First-principles data

c-BN, C-on-B substitution (C_B), charge 0, spin 1/2, about C3v symmetry, nucleus: B with 4 N at 1.49 to 1.58 Å, 2.82 Å from the atom with the most spin, mean of 3 alike; r2SCAN on HSE06 geometries (remark: this charge is never the stable one; in a test radical the isotropic part was over 25% off the all-electron value); isotropic ¹¹B hyperfine coupling constant: -6.83 MHz; A_dip(¹¹B) (A∥ = A_iso + 2A_dip): 1.10 MHz